Simulation summary

With r2SCAN, we obtain for a melt-quenched WO₂ interlayer about 7 Å thick between bcc W(110) electrodes (best of 3 small samples by total energy, bottom/middle/top order, close-packed rows ∥ close-packed rows) (remark: a learned potential made the glass; the film has reacted with the leads) an areal Bader charge density of the bottom W of 4.8 e/nm², a net Bader charge per unit area of the WO₂ of -9.9 e/nm² and a net Bader charge of the upper W normalised to interface area of 5.1 e/nm².
With r2SCAN, we obtain for the bcc W(110) / 4 atomic planes of bcc Ta(110) / hcp Ru(0001) junction (bottom/middle/top, surface cell ratio 5:5:6, ε_max = 2.7%, in-plane rotation of close-packed rows between adjacent crystals 0° (lower interface), 19° (upper interface)) (remark: an idealized interface) an areal Bader charge density of the bottom W of -3.1 e/nm², a net Bader charge per unit area of the Ta of 8.1 e/nm² and a net Bader charge of the upper Ru normalised to interface area of -4.9 e/nm².
Calculations on the bcc W(110) / D022 Al3Nb(112) junction (bottom-to-top order, commensurate at 12:3 surface unit cells, ≤1% strain, close-packed directions aligned) with r2SCAN (remark: an idealized interface) yield an areal Bader charge density of the bottom W of -6.2 e/nm² and a net Bader charge per unit area of the upper Al₃Nb of 6.2 e/nm².
Calculations on the bcc W(110) / 4 atomic planes of bcc Ta(110) / bcc W(110) junction (listed from the bottom up, strained by up to 2.7%, close-packed rows parallel) with r2SCAN (remark: an idealized interface) yield an areal Bader charge density of the bottom W of -3.1 e/nm², a net Bader charge per unit area of the Ta of 6.3 e/nm² and a net Bader charge of the upper W normalised to interface area of -3.1 e/nm².
Calculations on a melt-quenched TiN interlayer about 10 Å thick between bcc W(110) electrodes (best of 3 small samples by total energy, bottom/middle/top order, close-packed rows ∥ close-packed rows) with r2SCAN (remark: a learned potential made the glass; the film is partly ordered) yield an areal Bader charge density of the bottom W of 5.0 e/nm², a net Bader charge per unit area of the TiN of -6.9 e/nm² and a net Bader charge of the upper W normalised to interface area of 1.8 e/nm².
With r2SCAN, we obtain for the (110)-oriented all-bcc W/Mo/W sandwich with a spacer of 4 Mo monolayers (bottom-up layer order, up to 0.4% applied strain, close-packed rows parallel) (remark: an idealized interface) an areal Bader charge density of the bottom W of -0.7 e/nm², a net Bader charge per unit area of the Mo of 1.3 e/nm² and a net Bader charge of the upper W normalised to interface area of -0.7 e/nm².
Calculations on the bcc W(110) / fcc Rh(111) junction (listed from the bottom up, matched at 5:6 surface cells, strained by up to 1.9%, each crystal's close-packed rows turned from the last one's by 19°) with r2SCAN (remark: an idealized interface; a lower structure may exist) yield an areal Bader charge density of the bottom W of 4.4 e/nm² and a net Bader charge of the upper Rh normalised to interface area of -4.4 e/nm².
With r2SCAN, we obtain for the bcc W(110) / MnP-type PtSi(010) junction (written bottom/top, 14:3 surface unit cells matched, mismatch strain up to 1.8%, each crystal twisted by 6° from the previous one (close-packed rows)) (remark: an idealized interface; a lower structure may exist) an areal Bader charge density of the bottom W of 3.1 e/nm² and a net Bader charge per unit area of the upper PtSi of -3.1 e/nm².